formula  symmetry  system  functional  remark  surface energy [J/m²]
CsTh$_2$As$_2$P (0001) surface  P6$_3$mc, hexagonal  -  r2SCAN+rVV10  -  0.5
AlSbTeO$_6$ (0001) surface  P312, trigonal  -  r2SCAN+D4  -  0.8
Sc4SnO  C2/c  (311) surface  r2SCAN meta-GGA  perhaps lowered by a distortion  1.3
B$_2$AsP (116) surface  I$\bar{4}$2d, tetragonal  -  r2SCAN+rVV10  may be polar  2.1
Be$_2$GaSi$_2$N$_5$ (501) surface  C222$_1$, orthorhombic  -  r2SCAN meta-GGA  -  2.5
Zr$_2$OsIrSb$_2$ (112) surface  P$\bar{4}$m2, tetragonal  -  r2SCAN meta-GGA  -  1.6
Y4Ge3  I-43d  (332) surface  r2SCAN meta-GGA  -  1.4
Ni$_4$TiO$_6$ (103) surface  Fddd, orthorhombic  -  r2SCAN+U  -  1.0
Hf$_2$PdN (110) surface  P4/nmm, tetragonal  -  r2SCAN meta-GGA  -  1.5
LaNi$_2$Rh$_3$ (30$\bar{3}$1) surface  P6/mmm, hexagonal  non-spin-polarized  r2SCAN meta-GGA  -  2.0
CaAuH (111) surface  Cmcm, orthorhombic  -  r2SCAN meta-GGA  -  0.5
LaCoGe2  Cmcm  (130) surface  r2SCAN meta-GGA  -  1.2
SrPtAl4  Pmma  (102) surface  r2SCAN meta-GGA  -  1.0
Nb$_4$PtZn$_2$ (100) surface  Cmmm, orthorhombic  -  r2SCAN meta-GGA  -  2.4
YRu$_5$Al$_7$ (110) surface  Imm2, orthorhombic  -  DFT (PBEsol)  -  2.0
HfNi$_4$Zn (100) surface  F$\bar{4}$3m, cubic  non-spin-polarized  r2SCAN meta-GGA  -  2.3
Tc$_3$Ni (30$\bar{3}$1) surface  P6$_3$/mmc, hexagonal  non-spin-polarized  r2SCAN meta-GGA  -  3.1
ordered W$_{0.875}$Mo$_{0.125}$ (310) surface  Im$\bar{3}$m, cubic  -  r2SCAN meta-GGA  -  4.0
CaAl$_3$SiN$_5$ (10$\bar{2}$) surface  P2$_1$, monoclinic  -  r2SCAN meta-GGA  -  1.8
Al4SiC4  P63mc  (20-21) surface  r2SCAN meta-GGA  may be polar  2.1
Ac4Ti3O12  R-3  (11-26) surface  r2SCAN meta-GGA  -  1.2
Na$_2$Ge$_2$Se$_5$ (111) surface  Cmcm, orthorhombic  -  r2SCAN+rVV10  -  0.2
Ba$_6$Ti$_5$OS$_{15}$ (021) surface  C222$_1$, orthorhombic  -  r2SCAN meta-GGA  -  0.5
Sc$_3$Rh$_4$Al (11$\bar{2}$0) surface  R$\bar{3}$m, rhombohedral  -  r2SCAN meta-GGA  -  1.8